Computed values

1. monoclinic ScZr11N16 in Cm: r²SCAN K0 187 GPa
2. orthorhombic BaCu2Te2 in Pnma: r²SCAN K0 52 GPa
3. tetragonal SrLa2Cu2O7 in I4/mmm: r²SCAN K0 157 GPa
4. monoclinic CaHf2ZrN4 in P21/m: r²SCAN K0 218 GPa
5. triclinic LiMgSn2Ta3WO16 in P1: r²SCAN K0 150 GPa
6. monoclinic VAs2O5 in C2/c: r²SCAN+U K0 24 GPa
7. orthorhombic Y5CuAgBi in Fmmm: GGA-PBEsol K0 61 GPa
8. ZnS in P63mc: r²SCAN K0 79 GPa [experiment: ZnS (phase not stated): bulk modulus 76.9 GPa]
9. triclinic Sc4Ti4TeO16 in P-1: r²SCAN K0 118 GPa
10. cubic Pt4HgSn7 in P-43m: r²SCAN K0 103 GPa
11. rhombohedral In2Sn2Te3 in R-3m: r²SCAN+rVV10 K0 38 GPa
12. rhombohedral YBi3O6 in R-3: r²SCAN K0 54 GPa
13. Ga36AsN35 in Pm: r²SCAN K0 189 GPa
14. MnNb3O4 in Pm-3n: r²SCAN K0 211 GPa
15. orthorhombic RhPdAuIn2 in Cmmm: r²SCAN+rVV10 K0 158 GPa
16. tetragonal Hf2Ta2Ni4ZnSn3 in P-42m: r²SCAN K0 152 GPa
17. tetragonal Ti5Re3OsPd in P4/mmm: r²SCAN K0 230 GPa
18. tetragonal K3Al12O4N10 in P-42m: r²SCAN K0 24 GPa
19. NbS3-I in P-1: r²SCAN+rVV10 K0 47 GPa
20. cubic ScMnCu4 in F-43m: LDA K0 146 GPa
21. monoclinic GdAs23Te12Se24 in Cm: r²SCAN+rVV10 K0 28 GPa
22. orthorhombic ZnO in Immm: r²SCAN K0 161 GPa [experiment: ZnO (wurtzite, P63mc): bulk modulus 142.6 GPa]
23. rhombohedral Ba2PdSi in R3m: r²SCAN K0 17 GPa
24. Bi10MnTe7 in P-3m1: r²SCAN+rVV10 K0 37 GPa